DFT results

[r²SCAN] Ca3Ga4O9 (Cmm2): elastic constant C44 = 38.8 GPa, elastic constant C55 = 31.6 GPa, elastic constant C66 = 41.9 GPa